Simulation summary

When PtNi2 (#164) is calculated with AM05, the density of states within about 0.2 eV of the Fermi energy is 1.611 states/eV per atom, the average electron speed at the Fermi level is 2.848 10⁵ m/s, the spin polarization ratio near the Fermi energy is -75.47 % and the largest local spin magnetic moment μ_spin is 0.738 μB. When PZT 50/50 (#38) is calculated with r2SCAN (remark: without LO-TO splitting), the maximum zone-center phonon frequency (no LO-TO splitting) is 802 cm^-1. When AsSbSeTe2 (#44) is calculated with PBE, the cell volume per atom is 28.1 Å³ per atom. We ran r2SCAN on Cd2ZnSSe2 (#8) (-1% (100) biaxial strain) and found that its energy difference ΔE with respect to the unstrained lattice is 1.379 meV atom⁻¹ and its mean biaxial stress (tension positive) is -0.765 GPa. We ran SevenNet-0 (machine-learned potential) on HfSiC2 (#156) and found that its bulk modulus B_0 is 202 GPa. When Zr2TiGeO8 (Cm) (+3% biaxial strain in the (100) plane, other dimensions held) is calculated with r2SCAN, the electron band mass is 1.47 m0. We ran PBEsol on SrPbSiGeO6 (#47) (+1.5% (001) biaxial strain) and found that its cell parameter a is 3.823 Å, its unit-cell parameter b is 5.368 Å, its c-axis length is 5.265 Å, its ρ_calc is 7.555 g/cm^3, its avg. NN distance r_NN is 2.011 Å and its shortest O–neighbor distance in the first coordination shell is 1.822 Å. When InGa2AlS6 (#146) is calculated with MACE-MPA-0 (machine-learned potential) (remark: without LO-TO splitting), the maximum zone-center phonon frequency (no LO-TO splitting) is 341 cm^-1.